Simulation summary

Within PBE+D3(BJ), B$_4$N$_3$P (P-6m2) is found to have a CBM effective mass of 0.07 m₀.